DFT results

amorphous gallium zinc oxide with an atomic Ga:Zn ratio of 5:1, O atom (bonded to 3 Ga; 4.00 Å from the defect) at interstitial H (charge -1; as a hydroxyl; nearest metals Ga at 2.3 Å, Ga at 2.4 Å, Ga at 2.6 Å, Zn at 2.7 Å and Ga at 3.1 Å) by LAK on r2SCAN geometries (remark: such values missed their lab check; a learned potential made the glass; metals trap two of the electrons) => quadrupole coupling C_Q of ¹⁷O 5.09 MHz
amorphous indium gallium oxide with an atomic In:Ga ratio of 1:5, O atom (bonded to 3 Ga; 3.56 Å from the defect) at an O vacancy with one H 2.9 Å away (charge -1; as H on metal; the missing O was bonded to 4 Ga; the metals nearest to the vacant site are Ga at 1.4 Å, Ga at 1.5 Å, Ga at 2.4 Å, Ga at 3.5 Å and Ga at 3.8 Å) by LAK on r2SCAN geometries (remark: such values missed their lab check; a learned potential made the glass; metals trap two of the electrons, and in HSE06 such forms are almost never as stable as charge +1) => quadrupole coupling C_Q of ¹⁷O 3.09 MHz
amorphous In-Ga-Zn oxide (In:Ga:Zn = 2:3:1), O atom (bonded to 2 In, 1 Ga and 1 Zn; 3.13 Å from the defect) at an O vacancy (charge +2; the missing O was bonded to 1 In and 2 Ga; nearest metals Ga at 1.9 Å, In at 2.0 Å, Ga at 2.2 Å, In at 2.9 Å and Ga at 3.6 Å) by r2SCAN (remark: such values missed their lab check; a learned potential made the glass; includes a lasting rearrangement of the glass) => quadrupole coupling C_Q of ¹⁷O 3.03 MHz, field-gradient asymmetry η 0.28